## Ba2AgN [Cmcm]
r2SCAN+rVV10 results
density: 5.98 g/cm³

## ZnIrGe$_2$ [Cmcm, #63]
DFT-r2SCAN results
reflectance (450 nm): 46 %
reflectance (550 nm): 50 %
reflectance (633 nm): 48 %
reflectance (650 nm): 48 %

## sinkankasite MnAl(HPO$_4$)$_2$(OH)·6H$_2$O
r2SCAN+U+rVV10 shifted to the HSE06 gap results
onset of direct absorption at 1 per μm: 7.31 eV
calculated onset above band gap: 1.88 eV
onset of direct absorption at 10 per μm: 8.64 eV
direct absorption at 589 nm: 0.00 per μm
efficiency of an ideal solar cell 0.5 μm thick by direct absorption: 0.0 %

## C6H4Cl2MnN2 [P21/c]
r2SCAN+rVV10 shifted to the HSE06 gap results
refractive index at 589 nm (nearly perpendicular to the bc plane): 1.57
refractive index at 589 nm (at 8° from c): 1.74
refractive index at 589 nm (along b): 1.92